First-principles data

With r²SCAN+rVV10, we obtain for monoclinic GeAsP (space group No. 4) (at a temperature of 600 K) a median v$_g$ (heat carriers, lowest-κ direction) of 1.5 km/s and a median relaxation time τ of the heat carriers in the most thermally resistive direction of 40 ps. With r²SCAN + SOC, we obtain for holes in ErCuPb (space group P63mc) (remark: The undoped crystal's own electrons and holes change the coefficient by 10 μV/K or more up to 10²⁰ per cm³ at 300 K, up to 10²¹ at 600 K and up to 10²¹ at 900 K, and the second set's often at heavier doping and lower temperature too. Those values, of which some even have their sign reversed, hang on the overlap, and on giving electrons and holes the same relaxation time. r2SCAN can close a real gap. In the DFT code and without spin-orbit coupling, HSE06 gives these bands no gap) a Seebeck coefficient (1e+18 cm⁻³ doping, 600 K) of -26 uV/K, a Seebeck coefficient (1e+19 cm⁻³ doping, 600 K) of -26 uV/K, a Seebeck coefficient (1e+20 cm⁻³ doping, 600 K) of -26 uV/K and a Seebeck coefficient (1e+21 cm⁻³ doping, 600 K) of 7 uV/K. With r²SCAN+rVV10, we obtain for monoclinic CrSb$_2$S$_6$ (space group No. 12) (at a temperature of 300 K) a median phonon mean free path for heat conduction of 54 nm, a median velocity of the phonons responsible for heat conduction of 2.7 km/s and a median heat-carrier lifetime of 17 ps. With r²SCAN + SOC, we obtain for conduction-band electrons in orthorhombic cesium thiocyanate (space group No. 62) a Seebeck coefficient (1e+18 cm⁻³ doping, 900 K) of -750 uV/K, a Seebeck coefficient (1e+19 cm⁻³ doping, 900 K) of -552 uV/K, a Seebeck coefficient (1e+20 cm⁻³ doping, 900 K) of -354 uV/K and a Seebeck coefficient (1e+21 cm⁻³ doping, 900 K) of -165 uV/K. With r²SCAN+U and HSE06, we obtain for alpha-quartz-type iron phosphate (remark: signs depend on the cell's orientation) a piezoelectric coefficient e11 of 0.13 C/m² and a piezoelectric coefficient e14 of 0.02 C/m². With r²SCAN and r²SCAN+rVV10, we obtain for tetragonal ZnGaAlTe$_4$ (space group No. 82) a maximum Pockels coefficient r$_{max}$ of 5.11 pm/V, a maximum electro-optic figure of merit n³r of 122 pm/V and a maximum electro-optic figure of merit n³r/ε (ε along the field) of 11.4 pm/V. With r²SCAN+rVV10 and r²SCAN, we obtain for Cs2LiInCl6 (space group R-3m) a frequency of the most intense IR-active phonon of 253 1/cm, a highest infrared intensity among the vibrational modes of 428 km/mol, a combined IR intensity of all vibrational modes of 1791 km/mol and a highest longitudinal-optic (LO) polar mode frequency of 314 1/cm. Calculations on tetragonal BaRh$_2$B$_2$ (space group No. 139) with r²SCAN + SOC (remark: The undoped crystal's own electrons and holes change the coefficient by 10 μV/K or more up to 10²¹ per cm³ at 300 K, up to 10²¹ at 600 K and up to 10²¹ at 900 K, and the second set's often at heavier doping and lower temperature too. Those values hang on the overlap, and on giving electrons and holes the same relaxation time. r2SCAN can close a real gap) yield a carrier concentration n = p in the undoped material at 300 K of 1e+21 cm⁻³, a carrier concentration n = p in the undoped material at 600 K of 1.1e+21 cm⁻³ and a carrier concentration n = p in the undoped material at 900 K of 1.3e+21 cm⁻³. With r²SCAN, we obtain for rhombohedral ordered Zr$_{0.75}$Ti$_{0.25}$N (space group No. 166) a u$_{rms}$ of Zr along c at 298 K of 0.055 Å, an rms thermal displacement of Zr atoms normal to the c axis at 298 K of 0.053 Å, a u$_{rms}$ of Ti along c at 298 K of 0.062 Å, an rms thermal displacement of Ti atoms normal to the c axis at 298 K of 0.069 Å, a u$_{rms}$ of N along c at 298 K of 0.062 Å and an rms thermal displacement of N atoms normal to the c axis at 298 K of 0.061 Å. Calculations on tetragonal SrMnSn (space group No. 129) (at a temperature of 600 K) with r²SCAN yield a frequency below which phonons contribute 50% of κ$_L$ in 100 nm grains of 56 1/cm and a frequency below which phonons contribute 90% of κ$_L$ in 100 nm grains of 114 1/cm. Calculations on orthorhombic CaYCuTe$_2$Se (space group No. 63) with r²SCAN + SOC (remark: The undoped crystal's own electrons and holes change the coefficient by 10 μV/K or more up to 10¹⁹ per cm³ at 900 K, and the second set's often at heavier doping and lower temperature too. Those values hang on the gap, and on giving electrons and holes the same relaxation time. r2SCAN usually makes a gap too narrow. HSE06 gives these bands a gap of 1.01 eV) yield an intrinsic Seebeck coefficient at 600 K with DOS scattering of 84 uV/K and an intrinsic Seebeck coefficient at 900 K with DOS scattering of -33 uV/K. With r²SCAN, we obtain for monoclinic ThWO$_4$(TeO$_3$) (space group No. 14) (at a temperature of 600 K) a lattice thermal conductivity of 1.3 W/(m·K), a lattice thermal conductivity κ$_l$ in the absence of isotopic disorder of 1.3 W/(m·K), a κ$_{ph}$ with boundary scattering for 100 nm grains of 1.3 W/(m·K), a phononic thermal diffusivity of 0.47 mm²/s, a constant-volume heat capacity of 2.80 MJ/(m³ K) and a C$_v$-weighted anharmonic phonon linewidth as % of frequency of 6.4.